tetragonal Y4Ir2AgAuC2 [I4/mmm] was studied in rMS-RPBEl (remark: doubtful: the cell and its end members may not have kept one structure), where its formation energy referenced to the P4/mmm phases of Y2IrAuC and Y2IrAgC equals -0.910 meV/atom.